Computed values

- TaW2S3Se3 (Cm): mBEEF (remark: doubtful: it includes the strain energy of another functional's geometry) energy of formation -0.68 eV per atom
- tetragonal Ru2LaGeP(100) surface (#107), film thickness 6.2 Å: PET-OMat-S (machine-learned potential) surface energy 1.64 J/m²
- rhombohedral Tl2YNaCl6 (#148): r²SCAN+SOC hole mass (harmonic mean over directions) 3.712 m_e
- trigonal Ga3BN3P(11-20) surface (#156), film thickness 7.9 Å: HSE06 hybrid DFT ionization potential 5.47 eV
- rhombohedral SnAu5 (#155), substitutional W impurity at the Au site (next to 9 Au and 3 Sn), 1-in-20 replacement: r2SCAN meta-GGA density of states within about 0.4 eV of the Fermi level 0.350 states/eV per atom
- trigonal ordered Ge0.75Si0.25 (#156): r²SCANh computed widest gap near the Fermi level 0.785 eV, computed gap between filled and empty levels 0.785 eV
- Mg4ZnIn5 (P4/mmm), (110) surface, 8.9 Å film: BEEF-vdW density of states within about 0.2 eV of the Fermi level 0.440 states/eV per atom
- trigonal CrTaP (#157): r2SCAN meta-GGA lattice constant a 6.423 Å, lattice constant c 3.310 Å
- tetragonal FeSr2O3F (#107): HSE06 hybrid DFT computed widest gap near the Fermi level 3.895 eV, computed gap between filled and empty levels 3.895 eV, largest spin moment on one atom 3.977 μB
- triclinic ordered Cd0.25Hg0.25Zn0.5Se (#1), neutral missing Se atom (next to 1 Hg and 3 Zn), 32 atoms per supercell, pure elements as reference: r2SCAN meta-GGA defect formation energy 2.09 eV
- cubic AgAuYMg (#216): r2SCAN meta-GGA bulk modulus 82 GPa
- orthorhombic CuHoS2(100) surface (#62), film thickness 6.7 Å: HSE06 hybrid DFT (remark: not the ground state) largest spin moment on one atom 3.984 μB
- triclinic AgV2O6 (#2): r²SCAN0 (remark: doubtful) computed widest gap near the Fermi level 3.030 eV
- hexagonal Ni3Co4(0001) surface (#176), film thickness 5.9 Å: HSEsol density of states within about 0.2 eV of the Fermi level 0.204 states/eV per atom, spin polarisation near the Fermi level 40.36 %, largest spin moment on one atom 2.151 μB
- orthorhombic AlZn2Pt5(100) surface (#55), film thickness 13.5 Å: r²SCAN+SOC work function 4.91 eV
- rock-salt TiN (Fm-3m): DFT-LDA computed band gap 0.00 eV [experiment: band gap 0 eV (rock-salt (B1), a metal, no gap)]